Simulation summary

r²SCAN+rVV10 run on CrCo3Te4Br4 (space group P1) (remark: doubtful: the gap is so narrow that the bands may be inverted) finished: CBM effective mass = 0.63 m_e
DFT-r2SCAN run on Mg3ZnBi2Sb2N8 (space group P1) finished: CBM effective mass = 0.62 m_e
DFT-PBEsol run on Cs2RbTaS2Se2 (space group Fmm2) finished: CBM effective mass = 0.90 m_e
r²SCAN-L run on Mg3HfTi2N6 (space group C2/m) (remark: doubtful) finished: CBM effective mass = 0.46 m_e
rVV10 run on Hf2ZrS3Se3 (space group P31m), sheet, 2 layers finished: CBM effective mass = 0.44 m_e
DFT-r2SCAN run on ZnHg2In3P3S3 (space group Cm) finished: CBM effective mass = 0.09 m_e
rev-vdW-DF2 run on CsHF2 (space group C2/m) finished: CBM effective mass = 0.57 m_e
DFT (LDA) run on Bi2STeI2 (space group Pm), two-dimensional crystal, 3-layer finished: CBM effective mass = 0.22 m_e
DFT-r2SCAN run on Cu3AgSi2S2Se4 (space group P1) finished: CBM effective mass = 0.18 m_e
DFT-PBEsol run on Mg2Cd3Se4Te (space group Cm) finished: CBM effective mass = 0.10 m_e
DFT (LDA) run on Zr3GeO8 (space group P-43m) finished: CBM effective mass = 2.09 m_e
r²SCAN+D3(BJ)-ATM run on Zn2SnSiN4 (space group Pmn21) finished: CBM effective mass = 0.22 m_e
DFT-r2SCAN run on CsLiCu2Br4 (cesium lithium copper bromide) (space group I222) finished: CBM effective mass = 0.56 m_e
DFT-PBEsol run on InGaSSe (space group P2/m) finished: CBM effective mass = 0.27 m_e
DFT-PBEsol run on K4Pd2Te3Se (space group Cm) finished: CBM effective mass = 0.51 m_e
DFT (LDA) run on SrSiF (space group C2/m) (remark: doubtful) finished: CBM effective mass = 0.28 m_e
DFT-PBEsol run on Fr4Na3LiTe4 (space group I-42m) finished: CBM effective mass = 0.18 m_e
HSE12s run on Ca2MnBr6 (calcium manganese bromide) (space group C2/m), two-dimensional crystal, layer number N = 1 finished: CBM effective mass = 0.79 m_e
DFT-r2SCAN run on Cs2Te3 (cesium telluride) (space group Cmc21) finished: CBM effective mass = 0.43 m_e
r²SCAN+D3(BJ) run on Ga3TeSeS (space group Cm), sheet, 2 layers (remark: doubtful) finished: CBM effective mass = 0.21 m_e
DFT-PBEsol run on Ba8SbAs3H4 (space group I4mm) finished: CBM effective mass = 0.21 m_e
DFT-PBEsol run on Ba2Sr2PbGeS8 (space group Pm) (remark: doubtful) finished: CBM effective mass = 0.50 m_e
DFT-PBEsol run on YVO4 (space group I41/amd) finished: CBM effective mass = 1.11 m_e
DFT-HSE06 run on K2Sr2STe2 (space group Immm) finished: CBM effective mass = 0.27 m_e